Computed values

r²SCAN run on Mn3SbN in P-4m2 finished: spin polarisation of the current = 0.0 %, lowest plasma frequency of any direction = 1.57 eV, highest plasma frequency of any direction = 2.40 eV, resistivity times mean free path = 46.3 10⁻¹⁶ Ω m², resistivity times mean free path, along the best axis = 39.5 10⁻¹⁶ Ω m², resistivity times mean free path, along the worst axis = 70.7 10⁻¹⁶ Ω m²
r²SCAN run on CoNi3N in Pm-3m finished: spin polarisation of the current = -14 %, lowest plasma frequency of any direction = 4.06 eV, highest plasma frequency of any direction = 4.06 eV, resistivity times mean free path = 8.7 10⁻¹⁶ Ω m², resistivity times mean free path, along the best axis = 8.7 10⁻¹⁶ Ω m², resistivity times mean free path, along the worst axis = 8.7 10⁻¹⁶ Ω m²
r²SCAN run on TiFeGe in P-62m finished: spin polarisation of the current = 0.0 %, lowest plasma frequency of any direction = 1.71 eV, highest plasma frequency of any direction = 2.71 eV, resistivity times mean free path = 25.5 10⁻¹⁶ Ω m², resistivity times mean free path, along the best axis = 16.6 10⁻¹⁶ Ω m², resistivity times mean free path, along the worst axis = 35.0 10⁻¹⁶ Ω m²
r²SCAN run on Mn3Pd3Ge2As in P-62m finished: spin polarisation of the current = 66 %, lowest plasma frequency of any direction = 3.51 eV, highest plasma frequency of any direction = 4.08 eV, resistivity times mean free path = 18.8 10⁻¹⁶ Ω m², resistivity times mean free path, along the best axis = 15.7 10⁻¹⁶ Ω m², resistivity times mean free path, along the worst axis = 20.9 10⁻¹⁶ Ω m²
r²SCAN run on Zr3Fe8In in P-4m2 finished: spin polarisation of the current = 29 %, lowest plasma frequency of any direction = 2.31 eV, highest plasma frequency of any direction = 2.40 eV, resistivity times mean free path = 24.1 10⁻¹⁶ Ω m², resistivity times mean free path, along the best axis = 23.7 10⁻¹⁶ Ω m², resistivity times mean free path, along the worst axis = 24.8 10⁻¹⁶ Ω m²
r²SCAN run on Co3Hf in Pm-3m finished: spin polarisation of the current = -45 %, lowest plasma frequency of any direction = 4.57 eV, highest plasma frequency of any direction = 4.57 eV, resistivity times mean free path = 9.1 10⁻¹⁶ Ω m², resistivity times mean free path, along the best axis = 9.1 10⁻¹⁶ Ω m², resistivity times mean free path, along the worst axis = 9.1 10⁻¹⁶ Ω m²
r²SCAN run on Ga3Mn2Th in P6/mmm finished: spin polarisation of the current = 15 %, lowest plasma frequency of any direction = 4.07 eV, highest plasma frequency of any direction = 4.61 eV, resistivity times mean free path = 13.9 10⁻¹⁶ Ω m², resistivity times mean free path, along the best axis = 13.3 10⁻¹⁶ Ω m², resistivity times mean free path, along the worst axis = 15.1 10⁻¹⁶ Ω m²
r²SCAN run on MnVGe in Pnma finished: spin polarisation of the current = -66 %, lowest plasma frequency of any direction = 1.49 eV, highest plasma frequency of any direction = 1.69 eV, resistivity times mean free path = 42.6 10⁻¹⁶ Ω m², resistivity times mean free path, along the best axis = 39.6 10⁻¹⁶ Ω m², resistivity times mean free path, along the worst axis = 49.5 10⁻¹⁶ Ω m²
r2SCAN+rVV10 run on SnRh2Fe3 in P-3m1 finished: spin polarisation of the current = 90 %, root-mean-square Fermi velocity = 7.20 10⁵ m/s, lowest plasma frequency of any direction = 3.86 eV, resistivity times mean free path = 16.7 10⁻¹⁶ Ω m², resistivity times mean free path, along the best axis = 14.7 10⁻¹⁶ Ω m², resistivity times mean free path, along the worst axis = 23.2 10⁻¹⁶ Ω m²
r²SCAN run on NiCo2Ti in P4/mmm finished: spin polarisation of the current = -40 %, lowest plasma frequency of any direction = 3.92 eV, highest plasma frequency of any direction = 4.09 eV, resistivity times mean free path = 13.1 10⁻¹⁶ Ω m², resistivity times mean free path, along the best axis = 11.1 10⁻¹⁶ Ω m², resistivity times mean free path, along the worst axis = 14.4 10⁻¹⁶ Ω m²
r²SCAN run on Heusler SnMnPd2 finished: spin polarisation of the current = 33 %, lowest plasma frequency of any direction = 6.80 eV, highest plasma frequency of any direction = 6.80 eV, resistivity times mean free path = 9.6 10⁻¹⁶ Ω m², resistivity times mean free path, along the best axis = 9.6 10⁻¹⁶ Ω m², resistivity times mean free path, along the worst axis = 9.6 10⁻¹⁶ Ω m²
r²SCAN run on Mn3GeN in I4/mcm finished: spin polarisation of the current = -1 %, lowest plasma frequency of any direction = 2.98 eV, highest plasma frequency of any direction = 3.84 eV, resistivity times mean free path = 18.1 10⁻¹⁶ Ω m², resistivity times mean free path, along the best axis = 13.7 10⁻¹⁶ Ω m², resistivity times mean free path, along the worst axis = 21.6 10⁻¹⁶ Ω m²
r²SCAN run on Co2FeTi in Fm-3m finished: spin polarisation of the current = 65 %, lowest plasma frequency of any direction = 4.52 eV, highest plasma frequency of any direction = 4.52 eV, resistivity times mean free path = 11.4 10⁻¹⁶ Ω m², resistivity times mean free path, along the best axis = 11.4 10⁻¹⁶ Ω m², resistivity times mean free path, along the worst axis = 11.4 10⁻¹⁶ Ω m²
r²SCAN run on D019 Fe3Sn in P63/mmc finished: spin polarisation of the current = 74 %, lowest plasma frequency of any direction = 4.94 eV, highest plasma frequency of any direction = 5.51 eV, resistivity times mean free path = 12.0 10⁻¹⁶ Ω m², resistivity times mean free path, along the best axis = 10.0 10⁻¹⁶ Ω m², resistivity times mean free path, along the worst axis = 13.3 10⁻¹⁶ Ω m²